{"compound": "Sc3InN4", "space_group": "C2/c", "method": "r2SCAN", "relative energy taking the C2/m atomic ordering with 42% unlike-species pairs as zero [meV atom⁻¹]": -0.391}